formula & space group & case & functional & remark & result & measured \\
\hline
InGa$_{3}$Se$_{4}$ & P3m1, no. 156 & Si$_{In}$ defect, 1 out of 4 & rVV10 & doubtful & substitution energy E$_{sub}$ 1.13 eV & - \\
rutile-type MgF$_{2}$ & - & (001) facet, 6.2 Å slab & revTPSS & - & E$_{vac}$ − E$_{CBM}$ 1.83 eV & - \\
CsCl-type CsBr & Pm-3m & (110) surface, 12.0 Å film & r2SCAN+D3(BJ) & - & ionisation energy 5.47 eV & CsBr (Pm-3m): ionisation energy 7.29 eV (photoelectric threshold) \\
In6PAs3Sb2 & P3m1 & neutral P-on-As antisite (site 3 of 3), 36-atom cell & GGA-PBE & - & average outward relaxation of the first-neighbor shell around the defect -0.068 Å; max. displacement of host atoms 0.069 Å & - \\
TaW7N8 & Pm & Ti substituting for W (site 1 of 7), 1 in 14 & GGA-PBEsol & - & substitution energy E$_{sub}$ -4.11 eV & - \\
delta′-NbN & P63/mmc & (10-10) surface, 7.7 Å film & r²SCAN & - & vacuum work function 3.62 eV & NbN (phase not stated): work function 3.92 eV \\
Pt2GeSi & P21 & - & PET-MAD-S 1.6 (machine-learned potential) & doubtful & bulk modulus B 175 GPa & - \\
rock-salt NaF & Fm-3m & neutral Na interstitial, 32-atom cell & GGA-PBEsol & doubtful & net spin magnetic moment per cell 0.344 μ_B; largest on-site spin moment 0.004 μ_B & - \\
rock-salt SrS & Fm$\bar{3}$m, no. 225 & N$_{S}$ defect, 1 out of 16 & GGA-PBE & doubtful & largest on-site spin moment 0.791 μ_B & - \\
GaSc$_{2}$InN$_{4}$ & P1, no. 1 & - & GGA-PBE & - & V/N 14.2 A^3/atom & - \\
MgGeN$_{2}$ & R3m, no. 160 & (11$\bar{2}$0) facet, 8.0 Å slab & r²SCAN & - & ionisation energy 5.12 eV & - \\
Hf$_{2}$ZrC$_{3}$ & P$\bar{3}$m1, no. 164 & (10$\bar{1}$0) facet, 11.3 Å slab & r²SCAN & - & vacuum work function 3.83 eV & - \\